Task: estimate the RPBE result for a Rh substitutional on Ni (Rh_Ni) in B2 nickel monoaluminide (space group Pm-3m, no. 221) (remark: not checked against measurements).
Answer: triply degenerate eigenvalue of the elastic dipole tensor (> 0 for dilatation of the crystal) 3.3 eV

Q: What does HSE06 ΔSCF on r²SCAN geometries give for a random atom in reduced-density amorphous InGaZnO4 (ρ = 4.75 g cm⁻³) (defect-free) (remark: not checked against measurements; a learned potential made the glass)?
A: The O 1s core-level binding energy shift relative to the O average in the defect-free film, averaged over the 7 sites bonded to 2 Ga and 1 Zn is 0.36 eV, the O 1s core-level binding energy shift relative to the O average in the defect-free film, averaged over the 9 sites bonded to 2 In and 1 Ga is -0.19 eV, the ΔEB(O 1s) relative to the O average in the defect-free film (mean of the 3 sites coordinated to 2 In, 1 Ga and 1 Zn) is 0.13 eV, the O 1s core-level binding energy shift relative to the O average in the defect-free film, averaged over the 4 sites bonded to 2 In and 1 Zn is -0.59 eV, the O 1s core-level binding energy shift relative to the O average in the defect-free film, averaged over the 6 sites bonded to 1 In and 2 Ga is 0.42 eV and the ΔEB(O 1s) relative to the O average in the defect-free film (mean of the 14 sites coordinated to 1 In, 1 Ga and 1 Zn) is -0.13 eV.